[r²SCAN+rVV10] parallel bilayer of MoSi2N4 midway between AbBcBbA BcCaCcB and AbBcBbA CaAbAaC stacking, stacking sequence read from the bottom up, capital letters denote anions (remark: not checked against measurements): energy relative to AbBcBbA BcCaCcB stacking = 12.50 meV per unit cell, interlayer spacing between the facing atomic planes = 3.078 Å